Calculations on wurtzite-stannite ZnCu2GeS4 (+0.8% strain applied along the [010] axis) with DFT-r2SCAN yield a conduction-band effective mass of 0.19 mₑ.

With vdW-DF-cx, we obtain for Mg3Pd4Al2 in P-3m1 (on the lattice of Mg3Pd4Hg2) (remark: doubtful) an electronic DOS in a window of about ±0.2 eV centered on the Fermi energy of 0.366 states/eV per atom.

Calculations on AlGaInN3 in I212121, no. 24 with DFT-HSE06 (remark: doubtful: a label or description may not fit the structure that was computed) yield a calculated energy gap of 2.5 eV.

Calculations on Cu2AgS2O10 in C2/m, no. 12 (-2% strain applied along the [010] axis) with PET-OMat-S (machine-learned potential) yield a volume of 13 Å3/atom.

With MN15-L, we obtain for WLi2NaO4 in I-42m, no. 121 an electronic DOS in a window of about ±0.2 eV centered on the Fermi energy of 0.482 states/eV per atom.

With BEEF-vdW, we obtain for B11 AuTi in P4/nmm, no. 129 (biaxial ε∥ = -1%, (001) plane) a calculated energy gap of 0.0 eV.

Calculations on LaInH6 in R-3m with DFT-HSE06 (remark: without LO-TO splitting) yield a highest Γ-point phonon frequency of 1531 1/cm.

With DFT-PBEsol, we obtain for Cd2SrAs2 in P-3m1, no. 164 a calculated energy gap of 0.2 eV.

With SevenNet-l3i5 (machine-learned potential), we obtain for Ag3Co2 in R-3m, no. 166 a frequency of the lowest Γ-point optical mode (negative values denote imaginary frequencies) of 44.49 1/cm.

With r²SCAN+rVV10, we obtain for MnNi5Cu6 in Immm (at 6 GPa) a magnetization M of 0.5 μ_B/atom.

Calculations on Ni3Pt4Pd in I4/mmm, no. 139 with optB86b-vdW yield an electronic DOS in a window of about ±0.2 eV centered on the Fermi energy of 1.528 states/eV per atom, an electron spin polarization in an energy window around EF of -27.85 % and a largest atomic spin magnetic moment of 0.664 μ_B.

Calculations on Ta4VWMn2 in P4/mmm with PET-MAD-S 1.6 (machine-learned potential) yield a volume of 15 Å3/atom.